Computed values

According to ωB97M-V/SMD//B3LYP-D4, the aqueous reaction CH3C(O)OOH + SiF3(Si(GeH3)2(SiH3)) → CH3COOH + SiF3(OSi(GeH3)2(SiH3)) (undissociated molecules at 1 mol/L in pure water, no explicit solvent) (remark: checked against only a few measurements) has a G(products) − G(reactants) at 25 °C of -503.0 kJ/mol and an electronic energy of reaction of -508.2 kJ/mol.

At the LC-ωPBE-D3(BJ)/SMD//B3LYP-D4 level, SiF3(SiF3) + H2O → SiHF3 + SiF3(OH) (in water) (1 M undissociated species in pure water, implicit solvent only) (remark: checked against only a few measurements) shows a G(products) − G(reactants) at 25 °C of -141.4 kJ/mol.

According to ωB97M-V/SMD//B3LYP-D4, the aqueous reaction Si(NH2)3(NHSi(OH)3) + H3PO4 → Si(NH2)4 + Si(OH)3(OP(O)(OH)2) (1 M undissociated species in pure water, implicit solvent only) (remark: checked against only a few measurements) has a G(products) − G(reactants) at 25 °C of -25.2 kJ/mol and an electronic energy of reaction of -20.4 kJ/mol.

According to LC-ωPBE-D3(BJ)/SMD//B3LYP-D4, H2O + Zr(OH)3(OSiF3) → SiF3(OH) + Zr(OH)4 (in water) (1 M undissociated species in pure water, implicit solvent only) (remark: checked against only a few measurements) has a G(products) − G(reactants) at 25 °C of 28.2 kJ/mol.

According to LC-ωPBE-D3(BJ)/SMD//B3LYP-D4, the aqueous reaction H2O2 + Si(OH)3(SbH2) → H2O + Si(OH)3(OSbH2) (undissociated molecules at 1 mol/L in pure water, no explicit solvent) (remark: checked against only a few measurements) has a G(products) − G(reactants) at 25 °C of -429.1 kJ/mol.

At the DLPNO-CCSD(T)/CBS//B3LYP-D4 plus ωB97M-V/SMD solvation level, the aqueous reaction H4F2N2Si2 (SMILES F[Si]1(F)N[SiH2]N1) + H3PO4 → SiF2(NHSiH2NH2)(OP(O)(OH)2) (1 M undissociated species in pure water, implicit solvent only) (remark: checked against only a few measurements) shows a G(products) − G(reactants) at 25 °C of -113.4 kJ/mol.

At the ωB97M-V/SMD//B3LYP-D4 level, the aqueous reaction HBr + AlCl2(PH2)(H2O) → PH3 + AlBrCl2(H2O) (undissociated molecules at 1 mol/L in pure water, no explicit solvent) (remark: checked against only a few measurements) shows a G(products) − G(reactants) at 25 °C of -115.5 kJ/mol and an electronic energy of reaction of -115.9 kJ/mol.

According to ωB97M-V/C-PCM//B3LYP-D4, the solution reaction HF + Si(OH)3(Si(GeH3)(SiH3)2) → SiF(OH)3 + SiH(GeH3)(SiH3)2 (solvent: water) (1 M undissociated species in pure water, implicit solvent only) (remark: checked against only a few measurements) has a G(products) − G(reactants) at 25 °C of -151.3 kJ/mol.

According to ωB97M-V/SMD//B3LYP-D4, the aqueous-solution reaction SiF3(Si(GeH3)2(SiH3)) + H2O2 ⇌ SiF3(OSi(GeH3)2(SiH3)) + H2O, read left to right (1 M undissociated species in pure water, implicit solvent only) (remark: checked against only a few measurements) has a G(products) − G(reactants) at 25 °C of -499.6 kJ/mol and an electronic energy of reaction of -513.7 kJ/mol.

At the LC-ωPBE-D3(BJ)/SMD//B3LYP-D4 level, the aqueous reaction CH3C(O)OOH + Si(OH)3(Si(GeH3)2(SiH3)) → CH3COOH + Si(OH)3(OSi(GeH3)2(SiH3)) (1 M undissociated species in pure water, implicit solvent only) (remark: checked against only a few measurements) shows a G(products) − G(reactants) at 25 °C of -505.7 kJ/mol.

According to ωB97M-V/SMD//B3LYP-D4, SiF3(SiH2CH3) + HF → SiH3(CH3) + SiF4 (in water) (1 M undissociated species in pure water, implicit solvent only) (remark: checked against only a few measurements; the continuum hydrates HF too weakly) has a G(products) − G(reactants) at 25 °C of -129.9 kJ/mol and an electronic energy of reaction of -122.5 kJ/mol.

According to r2SCAN-D4/SMD//B3LYP-D4, the aqueous reaction H2O2 + In(OH)2(NHInF2(H2O))(H2O) → InF2(OOH)(H2O) + In(OH)2(NH2)(H2O) (undissociated molecules at 1 mol/L in pure water, no explicit solvent) (remark: checked against only a few measurements) has a G(products) − G(reactants) at 25 °C of 21.7 kJ/mol.

At the DLPNO-CCSD(T)/CBS//B3LYP-D4 plus ωB97M-V/SMD solvation level, the step Si(NH2)3(OSi(OH)3) + H2O → Si(OH)(NH2)3 + Si(OH)4 in aqueous medium (1 M undissociated species in pure water, implicit solvent only) (remark: checked against only a few measurements) shows a G(products) − G(reactants) at 25 °C of 6.3 kJ/mol.

According to LC-ωPBE-D3(BJ)/SMD//B3LYP-D4, the aqueous reaction H2O2 + Si(OH)3(Si(GeH3)(SiH3)2) → H2O + Si(OH)3(OSi(GeH3)(SiH3)2) (1 M undissociated species in pure water, implicit solvent only) (remark: checked against only a few measurements) has a G(products) − G(reactants) at 25 °C of -501.3 kJ/mol.

According to DLPNO-CCSD(T)/CBS//B3LYP-D4 plus ωB97M-V/SMD solvation, the aqueous reaction S(O)2(OH)(OOH) + SiH(OH)2(SiH3) → H2SO4 + SiH(OH)2(OSiH3) (undissociated molecules at 1 mol/L in pure water, no explicit solvent) (remark: checked against only a few measurements) has a G(products) − G(reactants) at 25 °C of -579.2 kJ/mol.

At the r2SCAN-D4/SMD//B3LYP-D4 level, [SiF3(SiH2BH3)]⁻ + HF → [SiH3(BH3)]⁻ + SiF4 (in water) (1 M undissociated species in pure water, implicit solvent only) (remark: checked against only a few measurements; the continuum hydrates HF too weakly; continuum solvation is poor at so high a charge) shows a G(products) − G(reactants) at 25 °C of -109.7 kJ/mol.

According to PBE0-D3(BJ)/SMD//B3LYP-D4, HF + Ge(OH)(OGeOH) → GeF(OH) + Ge(OH)2 (in water) (1 M undissociated species in pure water, implicit solvent only) (remark: checked against only a few measurements; the continuum hydrates HF too weakly) has a G(products) − G(reactants) at 25 °C of -36.1 kJ/mol.

At the LC-ωPBE-D3(BJ)/SMD//B3LYP-D4 level, HF + Al(OH)2(NHAlF2(H2O))(H2O) = Al(OH)2(NH2)(H2O) + AlF3(H2O) (aqueous, left to right) (1 M undissociated species in pure water, implicit solvent only) (remark: checked against only a few measurements; the continuum hydrates HF too weakly) shows a G(products) − G(reactants) at 25 °C of -78.2 kJ/mol.

At the r2SCAN-D4/SMD//B3LYP-D4 level, the aqueous reaction CH3C(O)OOH + SiF3(Si(GeH3)(SiH3)2) → CH3COOH + SiF3(OSi(GeH3)(SiH3)2) (1 M undissociated species in pure water, implicit solvent only) (remark: checked against only a few measurements) shows a G(products) − G(reactants) at 25 °C of -483.7 kJ/mol.

At the r2SCAN-D4/SMD//B3LYP-D4 level, the aqueous reaction H2O + C6H16OSi4 (SMILES O[Si]12C[SiH]3C[SiH](C[SiH](C3)C1)C2) → C6H18O2Si4 (SMILES C[SiH]1C[SiH]2C[SiH](C1)C[Si](O)(O)C2) (1 M undissociated species in pure water, implicit solvent only) (remark: checked against only a few measurements) shows a G(products) − G(reactants) at 25 °C of -65.4 kJ/mol.

According to ωB97M-V/SMD//B3LYP-D4, CH3C(O)OOH + SiF3(AsH2) → CH3COOH + SiF3(OAsH2) (in water) (1 M undissociated species in pure water, implicit solvent only) (remark: checked against only a few measurements) has a G(products) − G(reactants) at 25 °C of -393.7 kJ/mol and an electronic energy of reaction of -400.9 kJ/mol.

At the ωB97M-V/SMD//B3LYP-D4 level, H2O + SiH2(OH)(GeH3) → SiH(OH)2(GeH3) + H2 (in water) (1 M undissociated species in pure water, implicit solvent only) (remark: checked against only a few measurements) shows a G(products) − G(reactants) at 25 °C of -80.2 kJ/mol and an electronic energy of reaction of -68.7 kJ/mol.

According to PBE0-D3(BJ)/SMD//B3LYP-D4, the aqueous reaction H2O + Sn(OH)(OSnOH) → Sn(OH)2 + Sn(OH)2 (undissociated molecules at 1 mol/L in pure water, no explicit solvent) (remark: checked against only a few measurements) has a G(products) − G(reactants) at 25 °C of -6.0 kJ/mol.

At the DLPNO-CCSD(T)/CBS//B3LYP-D4 plus ωB97M-V/SMD solvation level, the aqueous reaction H2O + SiH2(OH)2 → SiH(OH)3 + H2 (undissociated molecules at 1 mol/L in pure water, no explicit solvent) (remark: checked against only a few measurements) shows a G(products) − G(reactants) at 25 °C of -90.5 kJ/mol.